First-principles data

With r2SCAN+rVV10, we obtain for Mg4Bi2O in I4/mmm (remark: doubtful: the gap is so narrow that the bands may be inverted) an electron effective mass of 0.23 m_e.